amorphous InGaZnO4 of low density (5.24 g/cm³), O atom (bonded to 2 In and 2 Zn; 3.94 Å from the defect) at an O vacancy (charge +2; the missing O was bonded to 1 In, 1 Ga and 1 Zn; nearest metals Ga at 2.1 Å, In at 2.4 Å, Zn at 2.4 Å, Zn at 2.8 Å and In at 3.2 Å) / r²SCAN (remark: such values missed their lab check; a learned potential made the glass; the sign means little, as η is near 1) / NQCC C_Q for ¹⁷O: -2.45 MHz / asymmetry parameter of the nuclear quadrupole interaction: 0.99